Simulation summary

HSE06 on r²SCAN geometries run on amorphous indium gallium zinc oxide with an atomic ratio of In:Ga:Zn = 1:3:6, Ga atom (bonded to 4 O; 1.83 Å from the defect) at an O vacancy (charge +2; the missing O was bonded to 2 Ga and 1 Zn; nearest metals Ga at 1.8 Å, Zn at 1.9 Å, Ga at 2.7 Å, In at 3.1 Å and Zn at 3.1 Å) (remark: such values missed their lab check; a learned potential made the glass; the sign means little, as η is near 1) finished: quadrupole coupling C_Q of ⁷¹Ga = -24.3 MHz
LAK on r²SCAN geometries run on amorphous GaZnO_x (Ga/Zn = 5/1), Ga atom (bonded to 4 O; 2.49 Å from the defect) at interstitial H (charge +1; as a hydroxyl; nearest metals Ga at 2.4 Å, Ga at 2.5 Å, Ga at 2.9 Å, Ga at 3.1 Å and Zn at 3.3 Å) (remark: such values missed their lab check; a learned potential made the glass) finished: quadrupole coupling C_Q of ⁷¹Ga = -20.9 MHz
LAK on r²SCAN geometries run on amorphous indium gallium zinc oxide with an atomic ratio of In:Ga:Zn = 3:1:1, Ga atom (bonded to 4 O; 2.89 Å from the defect) at an O vacancy with one H 2.9 Å away (charge -1; as H on metal; the missing O was bonded to 2 In, 1 Ga and 1 Zn; the metals nearest to the vacant site are In at 1.4 Å, Ga at 1.7 Å, In at 2.5 Å, Zn at 2.5 Å and In at 3.6 Å) (remark: such values missed their lab check; a learned potential made the glass; metals trap two of the electrons, and in HSE06 such forms are almost never as stable as charge +1) finished: quadrupole coupling C_Q of ⁷¹Ga = -20.0 MHz
r2SCAN run on amorphous GaZnO_x (Ga/Zn = 2/1), Ga atom (bonded to 4 O at 1.81 to 1.87 Å) (the highest in coupling of 3 such), defect-free, quenched sample 3 (remark: such values missed their lab check; a learned potential made the glass) finished: quadrupole coupling C_Q of ⁷¹Ga = 20.9 MHz, field-gradient asymmetry η = 0.54
HSE06 on r²SCAN geometries run on amorphous In-Ga-Zn oxide (In:Ga:Zn = 3:2:1), Ga atom (bonded to 4 O; 3.14 Å from the defect) at an O vacancy (charge 0; the missing O was bonded to 1 In and 2 Ga; nearest metals In at 1.7 Å, Ga at 1.8 Å, Ga at 2.6 Å, Ga at 3.1 Å and In at 3.8 Å) (remark: such values missed their lab check; a learned potential made the glass) finished: quadrupole coupling C_Q of ⁷¹Ga = 17.7 MHz
HSE06 on r²SCAN geometries run on amorphous indium gallium zinc oxide with an atomic ratio of In:Ga:Zn = 2:3:1, Ga atom (bonded to 4 O; 3.49 Å from the defect) at an O vacancy (charge 0; the missing O was bonded to 1 In and 2 Ga; nearest metals Ga at 1.7 Å, Ga at 1.8 Å, In at 2.6 Å, In at 3.2 Å and Zn at 3.5 Å) (remark: such values missed their lab check; a learned potential made the glass) finished: quadrupole coupling C_Q of ⁷¹Ga = 28.3 MHz
HSE06 on r²SCAN geometries run on amorphous In-Ga-Zn oxide (In:Ga:Zn = 1:1:2), Ga atom (bonded to 4 O; 3.04 Å from the defect) at interstitial H (charge -1; as a hydroxyl; nearest metals Zn at 2.4 Å, Zn at 2.5 Å, Zn at 2.5 Å, Ga at 2.5 Å and Zn at 2.9 Å) (remark: such values missed their lab check; a learned potential made the glass; it may ionize in a larger cell; metals trap two of the electrons, and in HSE06 such forms are almost never as stable as charge +1) finished: quadrupole coupling C_Q of ⁷¹Ga = 10.3 MHz
HSE06 on r²SCAN geometries run on amorphous indium gallium zinc oxide with an atomic ratio of In:Ga:Zn = 1:2:1, Ga atom (bonded to 5 O; 2.60 Å from the defect) at an O vacancy (charge +2; the missing O was bonded to 1 In and 3 Ga; nearest metals In at 2.0 Å, Ga at 2.3 Å, Ga at 2.3 Å, Ga at 2.6 Å and Ga at 3.4 Å) (remark: such values missed their lab check; a learned potential made the glass; includes a lasting rearrangement of the glass) finished: quadrupole coupling C_Q of ⁷¹Ga = 19.6 MHz
LAK on r²SCAN geometries run on low-density amorphous InGaZnO4 (5.53 g/cm³), Ga atom (bonded to 4 O; 3.93 Å from the defect) at an O vacancy with one H 3.2 Å away (charge -1; as H on metal; the missing O was bonded to 3 In and 1 Ga; the metals nearest to the vacant site are Zn at 1.4 Å, In at 1.8 Å, In at 2.3 Å, Ga at 3.0 Å and Ga at 3.5 Å) (remark: such values missed their lab check; a learned potential made the glass; metals trap two of the electrons, and in HSE06 such forms are almost never as stable as charge +1; includes a lasting rearrangement of the glass) finished: quadrupole coupling C_Q of ⁷¹Ga = 19.0 MHz
r2SCAN run on amorphous In-Ga-Zn oxide (In:Ga:Zn = 1:4:1), Ga atom (bonded to 4 O; 2.61 Å from the defect) at an O vacancy (charge +2; the missing O was bonded to 2 Ga and 1 Zn; nearest metals Zn at 2.0 Å, Ga at 2.3 Å, Ga at 2.6 Å, In at 3.0 Å and Ga at 3.7 Å) (remark: such values missed their lab check; a learned potential made the glass; includes a lasting rearrangement of the glass) finished: quadrupole coupling C_Q of ⁷¹Ga = 23.6 MHz, field-gradient asymmetry η = 0.88
r2SCAN run on amorphous Ga-Zn oxide (Ga:Zn = 1:1), Ga atom (bonded to 4 O; 3.86 Å from the defect) at an O vacancy (charge +2; the missing O was bonded to 1 Ga and 2 Zn; nearest metals Zn at 1.9 Å, Ga at 2.4 Å, Zn at 2.4 Å, Ga at 2.7 Å and Zn at 2.8 Å) (remark: such values missed their lab check; a learned potential made the glass) finished: quadrupole coupling C_Q of ⁷¹Ga = 20.9 MHz, field-gradient asymmetry η = 0.37
HSE06 on r²SCAN geometries run on amorphous InGaO_x (In/Ga = 2/1), Ga atom (bonded to 4 O at 1.82 to 1.95 Å), defect-free, quenched sample 5 (remark: such values missed their lab check; a learned potential made the glass) finished: quadrupole coupling C_Q of ⁷¹Ga = 23.7 MHz